{"formula": "BaSO4", "sg": "Pnma", "case": "ion: H, by: interstitial, directions: 1", "xc": "a learned potential (on structures that it relaxed and DFT didn't)", "E_m (H_i, lowest-barrier path, MLIP) [eV]": 0.30}